Calculated properties

When strontium yttrium nickel phosphide (SrYNi₂P₂) (P6₃/mmc, hexagonal) is calculated with phonons alone in r²SCAN, at 300 K, the r2SCAN electron mean free path at 300 K is 10.6 nm.

When the Ca-Mg-Ag compound CaMgAg₂ (Fm3̄m, cubic) is calculated with phonons alone in r²SCAN, at 300 K, the r2SCAN electron mean free path at 300 K is 7.4 nm.

When the Li-Pd-Zn compound LiPdZn₂ (Fm3̄m, cubic) is calculated with phonons alone in r²SCAN, at 300 K, the r2SCAN electron mean free path at 300 K is 12.7 nm.

When rhenium oxide (ReO₃) (P6₃22, hexagonal) is calculated with phonons alone in r²SCAN, at 300 K, the r2SCAN electron mean free path at 300 K is 13.9 nm.

We ran phonons alone in r²SCAN, at 300 K on calcium copper silicide (CaCu₂Si) (P6₃/mmc, hexagonal) and found that its r2SCAN electron mean free path at 300 K is 11.8 nm.

When the Sc-Ru-In compound Sc₂RuIn (P4/mmm, tetragonal) is calculated with phonons alone in r²SCAN, at 300 K, the r2SCAN electron mean free path at 300 K is 14.0 nm.

When KCo2As2 (I4/mmm) is calculated with phonons alone in r²SCAN, at 300 K, the r2SCAN electron mean free path at 300 K is 10.8 nm.

When Li2LaPd2 (I4/mmm) is calculated with phonons alone in r²SCAN, at 300 K, the r2SCAN electron mean free path at 300 K is 11.4 nm.

When moncheite (PtTe₂) is calculated with phonons alone in r²SCAN, at 300 K, the r2SCAN electron mean free path at 300 K is 8.4 nm.

When the Ba-Zn-Sn-Bi compound BaZn₂SnBi (P4/nmm, tetragonal) is calculated with phonons alone in r²SCAN, at 300 K, the r2SCAN electron mean free path at 300 K is 8.2 nm.

When lithium osmium beryllium silicide (LiOsBe₃Si) (R3m, rhombohedral) is calculated with phonons alone in r²SCAN, at 300 K, the r2SCAN electron mean free path at 300 K is 3.4 nm.

We ran phonons alone in r²SCAN, at 300 K on Mg2RhPt (Fm-3m) and found that its r2SCAN electron mean free path at 300 K is 32.7 nm.

We ran phonons alone in r²SCAN, at 300 K on calcium titanium nitride (CaTi₂N₃) (Immm, orthorhombic) and found that its r2SCAN electron mean free path at 300 K is 5.1 nm.